Simulation summary

When N_O in breyite (monocalcium silicate) [P-1, #2] (2i, frac. coords. 0.45 0.69 0.86, growth conditions minimizing the defect's E_form) is calculated with r2SCAN with HSE06 band edges, the defect formation enthalpy with the Fermi energy at midgap is 1.43 eV.

When V_Se in HfAgKTe2Se [P2_1/m, #11] (growth conditions most conducive to defect formation) is calculated with r2SCAN+rVV10 with HSE06 band edges, the defect formation enthalpy with the Fermi energy at midgap is 2.37 eV.